Calculated properties

Q: What does LAK on r²SCAN geometries give for an O atom (bonded to 1 Ga and 2 Zn; 3.78 Å from the defect) at interstitial H (charge +1; as a hydroxyl; nearest metals Zn at 2.4 Å, Zn at 2.4 Å, Ga at 2.7 Å, In at 2.9 Å and Zn at 3.4 Å) in amorphous InGaZnO4 with a low mass density of 4.75 g cm⁻³ (remark: such values missed their lab check; a learned potential made the glass)?
A: The ¹⁷O quadrupolar coupling constant C_Q is 3.96 MHz.